DFT results

At the r2SCAN+rVV10 level, GeN<sub>3</sub>P (Pna2<sub>1</sub>) shows a volume per atom of 11.8 Å3/atom.

At the r2SCAN+rVV10 level, RbAgMn3Se4 (Cmm2) shows a formation enthalpy of -0.89 eV atom⁻¹.